First-principles data

With DFT (r2SCAN), we obtain for MnC6H2O4N2·2H2O [P-1] an E_f of -0.73 eV/atom.

With hybrid DFT (HSE06), we obtain for La₃Sc₂Ga₃O₁₂ garnet an E_f of -3.09 eV/atom.